amorphous In-Ga-Zn-O (In:Ga:Zn = 2:1:3), Zn atom (bonded to 4 O at 1.95 to 2.03 Å), defect-free quenched configuration #4; r2SCAN with semicore states (remark: such values missed their lab check; a learned potential made the glass); quadrupole coupling C_Q of ⁶⁷Zn: 26.2 MHz
amorphous In-Zn oxide (In:Zn = 1:2), Zn atom (bonded to 4 O at 1.92 to 2.07 Å), defect-free, quenched sample 5; LAK on r2SCAN geometries (remark: such values missed their lab check; a learned potential made the glass); quadrupole coupling C_Q of ⁶⁷Zn: 21.8 MHz
a-In-Zn-O (cation ratio In:Zn = 1:3), Zn atom (bonded to 3 O; to 4 O without the defect; 2.29 Å from the defect) at an O vacancy holding two H (charge 0; as two H on metals; the missing O was bonded to 4 Zn; nearest metals Zn at 1.7 Å, Zn at 2.0 Å, Zn at 2.5 Å, Zn at 3.1 Å and Zn at 3.4 Å); HSE06 on r2SCAN geometries (remark: such values missed their lab check; a learned potential made the glass; includes a lasting rearrangement of the glass; the sign means little, as η is near 1); quadrupole coupling C_Q of ⁶⁷Zn: 48.0 MHz
amorphous Ga-Zn oxide (Ga:Zn = 1:1), Zn atom (bonded to 4 O and 1 H; to 5 O without the defect; 1.78 Å from the defect) at an O vacancy holding one H (charge +1; as H on metal; the missing O was bonded to 1 Ga and 3 Zn; nearest metals Zn at 1.7 Å, Zn at 2.0 Å, Ga at 2.1 Å, Zn at 2.9 Å and Ga at 3.4 Å); DFT-r2SCAN (remark: such values missed their lab check; a learned potential made the glass); quadrupole coupling C_Q of ⁶⁷Zn: -16.8 MHz; field-gradient asymmetry η: 0.52
amorphous In-Ga-Zn-O (In:Ga:Zn = 5:1:6), Zn atom (bonded to 4 O at 1.94 to 2.15 Å), defect-free quenched configuration #5; LAK on r2SCAN geometries (remark: such values missed their lab check; a learned potential made the glass); quadrupole coupling C_Q of ⁶⁷Zn: 22.0 MHz
a-Ga-Zn-O (cation ratio Ga:Zn = 1:2), Zn atom (bonded to 4 O; 3.62 Å from the defect) at an O vacancy (charge +2; the missing O was bonded to 4 Zn; nearest metals Zn at 1.9 Å, Zn at 2.1 Å, Zn at 2.4 Å, Zn at 3.0 Å and Zn at 3.3 Å); DFT-r2SCAN (remark: such values missed their lab check; a learned potential made the glass); quadrupole coupling C_Q of ⁶⁷Zn: 16.1 MHz; field-gradient asymmetry η: 0.86
a-Ga-Zn-O (cation ratio Ga:Zn = 2:1), Zn atom (bonded to 4 O at 1.93 to 2.03 Å), defect-free quenched configuration #4; LAK on r2SCAN geometries (remark: such values missed their lab check; a learned potential made the glass); quadrupole coupling C_Q of ⁶⁷Zn: -14.7 MHz
amorphous In-Ga-Zn-O (In:Ga:Zn = 1:3:6), Zn atom (with a share of the trapped electrons; neighbours O at 1.97, 2.09 and 2.21 Å; nearest metal Ga at 2.55 Å; 1.3 Å from the defect) at an O vacancy with one H 2.5 Å away (charge -1; as H on metal; the missing O was bonded to 1 Ga and 2 Zn; the metals nearest to the vacant site are Zn at 1.3 Å, Ga at 1.7 Å, Ga at 2.8 Å, Zn at 2.9 Å and Zn at 3.4 Å); DFT-r2SCAN (remark: such values missed their lab check; a learned potential made the glass; metals trap two of the electrons, and in HSE06 such forms are almost never as stable as charge +1); quadrupole coupling C_Q of ⁶⁷Zn: -23.0 MHz; field-gradient asymmetry η: 0.53
a-InGaZnO4, Zn atom (bonded to 4 O and 1 H; to 5 O without the defect; 1.75 Å from the defect) at an O vacancy with one H 2.6 Å away (charge -1; as H on metal; the missing O was bonded to 1 In, 1 Ga and 1 Zn; the metals nearest to the vacant site are In at 1.5 Å, Ga at 1.6 Å, Ga at 2.6 Å, Ga at 3.5 Å and Ga at 3.6 Å); DFT-r2SCAN (remark: such values missed their lab check; a learned potential made the glass; the structure isn't a minimum in HSE06; metals trap two of the electrons, and in HSE06 such forms are almost never as stable as charge +1); quadrupole coupling C_Q of ⁶⁷Zn: 7.3 MHz; field-gradient asymmetry η: 0.58
amorphous Ga-Zn oxide (Ga:Zn = 1:5), Zn atom (bonded to 4 O; 3.51 Å from the defect) at an O vacancy (charge +2; the missing O was bonded to 4 Zn; nearest metals Zn at 2.1 Å, Zn at 2.6 Å, Zn at 2.7 Å, Zn at 2.8 Å and Zn at 3.4 Å); HSE06 on r2SCAN geometries (remark: such values missed their lab check; a learned potential made the glass); quadrupole coupling C_Q of ⁶⁷Zn: 12.4 MHz
amorphous In-Ga-Zn-O (In:Ga:Zn = 2:1:2), Zn atom (bonded to 5 O; 3.73 Å from the defect) at an O vacancy holding one H (charge +1; as H on metal; the missing O was bonded to 1 Ga and 3 Zn; nearest metals Zn at 2.0 Å, Zn at 2.2 Å, Ga at 2.3 Å, Zn at 2.7 Å and Zn at 3.3 Å); LAK on r2SCAN geometries (remark: such values missed their lab check; a learned potential made the glass); quadrupole coupling C_Q of ⁶⁷Zn: 7.2 MHz
amorphous In-Ga-Zn-O (In:Ga:Zn = 1:2:1), Zn atom (bonded to 4 O; 2.87 Å from the defect) at interstitial H (charge +1; as a hydroxyl; nearest metals In at 2.6 Å, Zn at 2.7 Å, In at 2.8 Å, Zn at 2.9 Å and In at 3.0 Å); LAK on r2SCAN geometries (remark: such values missed their lab check; a learned potential made the glass; the sign means little, as η is near 1); quadrupole coupling C_Q of ⁶⁷Zn: 15.1 MHz
a-In-Zn-O (cation ratio In:Zn = 1:5), Zn atom (with a share of the trapped electrons; neighbours O at 1.94, 1.95 and 2.07 Å; nearest metal Zn at 2.42 Å; 4.34 Å from the defect) at interstitial H (charge -1; as a hydroxyl; nearest metals Zn at 2.4 Å, Zn at 2.4 Å, In at 2.6 Å, Zn at 2.7 Å and In at 2.9 Å); DFT-r2SCAN (remark: such values missed their lab check; a learned potential made the glass; it may ionize in a larger cell; metals trap two of the electrons, and in HSE06 such forms are almost never as stable as charge +1); quadrupole coupling C_Q of ⁶⁷Zn: -22.2 MHz; field-gradient asymmetry η: 0.37
amorphous In-Ga-Zn-O (In:Ga:Zn = 2:3:1), Zn atom (bonded to 6 O; to 5 O without the defect; 2.17 Å from the defect) at interstitial H (charge -1; as a hydroxyl; nearest metals Zn at 2.2 Å, In at 2.4 Å, In at 2.6 Å, In at 2.8 Å and Ga at 3.3 Å); LAK on r2SCAN geometries (remark: such values missed their lab check; a learned potential made the glass; metals trap two of the electrons, and in HSE06 such forms are almost never as stable as charge +1); quadrupole coupling C_Q of ⁶⁷Zn: 3.9 MHz
a-Ga-Zn-O (cation ratio Ga:Zn = 5:1), Zn atom (bonded to 4 O at 1.90 to 2.01 Å), defect-free quenched configuration #3; LAK on r2SCAN geometries (remark: such values missed their lab check; a learned potential made the glass); quadrupole coupling C_Q of ⁶⁷Zn: 24.2 MHz
a-In-Zn-O (cation ratio In:Zn = 1:1), Zn atom (bonded to 4 O at 1.99 to 2.06 Å), defect-free quenched configuration #6; LAK on r2SCAN geometries (remark: such values missed their lab check; a learned potential made the glass); quadrupole coupling C_Q of ⁶⁷Zn: 35.2 MHz
a-In-Zn-O (cation ratio In:Zn = 2:1), Zn atom (bonded to 4 O; to 5 O without the defect; 2.47 Å from the defect) at an O vacancy holding two H (charge +2; as one H on metal and a hydroxyl; the missing O was bonded to 1 In and 2 Zn; nearest metals Zn at 1.7 Å, In at 2.1 Å, Zn at 2.5 Å, In at 3.4 Å and In at 3.5 Å); HSE06 on r2SCAN geometries (remark: such values missed their lab check; a learned potential made the glass; the sign means little, as η is near 1); quadrupole coupling C_Q of ⁶⁷Zn: -27.2 MHz